Simulation summary

Calculations on Bi_Se in tin selenide (SnSe) (I4/mmm) (1 in 18) with mBEEF (remark: doubtful: it includes the strain energy of another functional's geometry) yield a substitution energy of 1.54 eV.

With r²SCAN, we obtain for Hf substituting for Nb (14-fold site) in Nb3GaC (Cmcm) (1 in 18) a substitution energy of -0.27 eV.

Calculations on Pt_Rh (site 1 of 3) in Co5Rh3Ru4 (P3m1) (8.33% Pt) with BEEF-vdW yield a density of states within about 0.4 eV of the Fermi level of 1.219 states/eV per atom, a spin polarisation near the Fermi level of -6.67 %, a net spin moment of the cell of 32.41 μB and a largest spin moment on one atom of 1.793 μB.

With r²SCAN, we obtain for GaIn7P4As4 (Pmm2) a lattice constant a of 8.408 Å, a lattice constant b of 8.425 Å and a lattice constant c of 5.946 Å.

Calculations on V_S^{×} (site 2 of 4) in a sheet of Ti2Hf3S4Se6 (30-atom cell) with GGA-PBEsol yield a calculated widest gap near the Fermi level of 0.388 eV and a calculated gap between filled and empty levels of 0.000 eV.

With r²SCAN, we obtain for Mn_Al^{×} in WMnAl2O8 (Cmmm) (48-atom cell, from the pure elements) a formation energy of 2.94 eV.

With r²SCAN, we obtain for a neutral Ba interstitial in matlockite-type BaFCl (P4/nmm) (24-atom cell, from the pure elements) (remark: doubtful) a formation energy of 5.87 eV.

With MACE-MPA-0 (machine-learned potential), we obtain for Sn_Pb (site 3 of 4) in Pb8S6SeTe (P2/m) (1 in 16) a substitution energy of 0.30 eV.

With LDA, we obtain for Mo2TiWSe8 (Imm2) a density of states within about 0.4 eV of the Fermi level of 0.352 states/eV per atom.

With SCAN0, we obtain for Cu substituting for Cd (site 2 of 2) in BeCd3O4 (Pmn21) (1 in 12) a calculated widest gap near the Fermi level of 2.832 eV, a calculated gap between filled and empty levels of 2.832 eV, a net spin moment of the cell of 1 μB and a largest spin moment on one atom of 0.823 μB.

With PET-MAD-S 1.6 (machine-learned potential), we obtain for Pd_Ge^{×} (next to 2 Ge, 1 Mo and 5 Pd) in Pd2MoGe3 (Pmc2_1) (24-atom cell, from the pure elements) a formation energy of 0.99 eV.

Calculations on Bi2In3Sr2(110) surface (C2/m) (4.7 Å film) with HSE yield a calculated band gap of 0.00 eV.

Calculations on AlCoTi(10-10) surface (P-62m) (19.9 Å film) with GGA-PBEsol yield a density of states within about 0.2 eV of the Fermi level of 0.698 states/eV per atom, a spin polarisation near the Fermi level of 6.37 % and a largest spin moment on one atom of 0.273 μB.

With LDA, we obtain for Pt_Au in Sn3AuBa2 (Fmmm) (1 in 4) (remark: doubtful: it includes the strain energy of another functional's geometry) a substitution energy of -0.19 eV.

With SCAN, we obtain for V_Yb^{×} in anti-Th3P4-type Yb4As3 (28-atom cell) a density of states within about 0.4 eV of the Fermi level of 0.652 states/eV per atom.

Calculations on V_Zr^{×} (next to 3 C and 3 N) in NbZr3C2N2 (R-3m) (32-atom cell) with HSE yield a density of states within about 0.4 eV of the Fermi level of 0.228 states/eV per atom.

Calculations on Ta_Mo (site 1 of 2) in tetragonal gadolinium molybdate (1 in 6) with GGA-PBEsol yield a net spin moment of the cell of 27 μB and a largest spin moment on one atom of 6.839 μB.

Calculations on a neutral La vacancy in CaMgLaAg (P4mm) (32-atom cell, from the pure elements) with PET-OMat-S (machine-learned potential) yield a formation energy of 1.39 eV.

Calculations on a two-dimensional structure of Ga4In2Te3S3 with r²SCAN (remark: doubtful) yield an ionization potential of 5.80 eV.

Calculations on YNi3Cu2 (P6/mmm) with MS0 yield a density of states within about 0.4 eV of the Fermi level of 0.799 states/eV per atom.

Calculations on In2TaTi3(10-10) surface (P-3m1) (12.1 Å film) with r²SCAN yield a mean distance to the nearest neighbour of 2.787 Å, a distance between the film's outermost nuclei of 10.78 Å and a shortest distance between two atoms of 2.721 Å.

Calculations on the (110) surface of SrSn4 (Cmcm) (13.7 Å film) with r²SCAN yield a density of states within about 0.2 eV of the Fermi level of 0.456 states/eV per atom.

With HSEsol, we obtain for Al6CuLa2Si4(10-11) surface (R-3m) (7.2 Å film) a work function of 3.56 eV.

With GGA-PBEsol, we obtain for I substituting for Te (4-fold site) in V4AgTe8 (I-4m2) (1 in 16) a substitution energy of -0.24 eV.

With HISS, we obtain for Hf_i^{×} in VZrHfS6 (R3) (36-atom cell) a net spin moment of the cell of 8 μB and a largest spin moment on one atom of 1.843 μB.

Calculations on Ta_W in WCaSr2N4 (Pmn2_1) (1 in 4) with MACE-MPA-0 (machine-learned potential) yield a substitution energy of -0.46 eV.

With PET-OMAD-S (machine-learned potential), we obtain for Ba2In2Bi2P (C2/m) a lowest optical phonon at the zone centre (negative if imaginary) of 31.27 cm⁻¹.

Calculations on Pb_Sn in SnGa2CdAs4 (I-42m) (1 in 5) with r2SCANh yield a calculated widest gap near the Fermi level of 0.623 eV and a calculated gap between filled and empty levels of 0.623 eV.

Calculations on SnGa2Co2 (P-3m1) with r2SCAN+rVV10 yield a density of states within about 0.2 eV of the Fermi level of 0.691 states/eV per atom.

Calculations on In_Sc^{×} (site 1 of 4) in Al2InSc4N7 (Cm) (42-atom cell, from the pure elements) with PET-OMat-S (machine-learned potential) yield a formation energy of 4.76 eV.

Calculations on H_i^{×} in SnY6P2S3 (P-1) (36-atom cell) with GGA-PBEsol yield a density of states within about 0.4 eV of the Fermi level of 0.310 states/eV per atom.

Calculations on AlY3Se2(001) surface (Immm) (12.7 Å film) with r²SCAN yield a work function of 2.71 eV.